{"compound": "breakdown of Al(CH₃)I already adsorbed on molybdenum (111) into AlI* and CH₃*", "method": "rev-vdW-DF2", "remark": "this method missed its lab check", "energy barrier for the surface reaction from the adsorbed initial state [eV]": 0.37}
{"compound": "reaction Ru(EtCp)(dmpd)* → Ru(CH3C(CH)CHC(CH2)CH3)(EtCp)* + H* on Ru(0001) precovered with 5.0 O per nm²", "system": "1.59 nm² cell, dmpd: 2,4-dimethylpentadienyl", "method": "rev-vdW-DF2", "remark": "this method missed its lab check on clean surfaces' barriers", "energy barrier for the surface reaction from the adsorbed initial state [eV]": 0.60, "coverage-induced shift of the transition-state energy from its clean-surface value, both relative to the gas phase [eV]": 0.16}
{"compound": "reaction Rh(acac)* → Rh* + acac* on Rh(111)", "system": "acac: acetylacetonate", "method": "RPBE//rev-vdW-DF2", "remark": "the saddle has no imaginary mode on a rigid slab", "energy barrier for the surface reaction from the adsorbed initial state [eV]": 0.86}